DFT results

Formula, System, Method, Remark, "Ge 3d5/2 core ionization energy (relative to the vacuum level of the surface with no adsorbate, calibrated using one experimental peak) [eV]", EB(Ge 3d5/2) − EB(substrate Ge 3d5/2) [eV]
clean Ge(100)-p(2×2) surface with asymmetric dimers, "surface Ge atom (bonded to 3 Ge, and to Ga of the adsorbate; 0.2 Å below the adsorbate-free surface's top heavy atom) beside intact adsorbed GaEt3, coverage 0.78 per nm²", HSE06 ΔSCF on r2SCAN+rVV10 geometries, "its lab check passed, but had no case like this; a 3p hole stands in for the 3d one; at best metastable, as a reacted form is lower", 33.49, -0.33